Calculated properties

Compound, Symmetry, Case, Method, Remark, E_surf [J/m²]
rhombohedral GeTe, -, (01-15) facet, r2SCAN+rVV10, -, 0.38
WRh3 intermetallic, "P6_3/mmc, hexagonal", (30-31) facet, r²SCAN, -, 2.82
NaSrSb (sodium strontium antimonide), "P-62m, hexagonal", (11-20) facet, r²SCAN, may be polar, 0.65
KU2S2F4, "I4/mmm, tetragonal", (110) facet, r²SCAN, -, 0.43
BaIrSb2 (barium iridium antimonide), "Cmcm, orthorhombic", (110) facet, r²SCAN, -, 0.67
NaBaTiTaO6, "F-43m, cubic", (100) facet, r²SCAN, -, 1.04
Fe6CoGe (iron cobalt germanide), "R-3m, rhombohedral", (01-18) facet, r²SCAN, -, 2.17
Rb4AsBr3, P21, (20-1) surface, r2SCAN+rVV10, -, 0.21
Sr8Al12AsO24I, "P-43m, cubic", (211) facet, r²SCAN, -, 1.25
KPtGa6, P4/nmm, (203) surface, r²SCAN, -, 0.77
Mo4Cr4Mn4Si23 (molybdenum chromium manganese silicide), "C2, monoclinic", "(001) facet, no spin", r²SCAN, may be polar, 1.95
1T'-TaTe2, C2/m, (20-1) surface, r2SCAN+rVV10, -, 0.22